Computed values

Crystal & Symmetry & expt. & Method & Bulk modulus K [GPa] \\
\hline
Ni$_{2}$O$_{5}$P & No. 62 & - & r²SCAN & 159 \\
NaCl & - & bulk modulus = 24 GPa (300 K) & r²SCAN+rVV10 & 29 \\